Calculations on the reaction SnBrI2(g) → SnBrI(g) + I(g) with B2GP-PLYP-D3(BJ)//ωB97X-D3(BJ) (remark: not checked against measurements) yield a dissociation energy at 0 K of 0.95 eV. With ωB97M-V//ωB97X-D3(BJ), we obtain for the gas-phase dissociation Zn(CH2tBu)Cl → ZnCl + CH2tBu (remark: not checked against measurements) a dissociation energy at 0 K of 3.12 eV. With r²SCAN-D4//ωB97X-D3(BJ), we obtain for the gas-phase dissociation PbS → Pb + S (remark: not checked against measurements; an atom's spin-orbit lowering may be too small) a dissociation energy at 0 K of 3.87 eV. With r²SCAN-D4//ωB97X-D3(BJ), we obtain for the reaction SiF2(NH2)(g) → SiF(NH2)(g) + F(g) (remark: not checked against measurements) a dissociation energy at 0 K of 4.79 eV.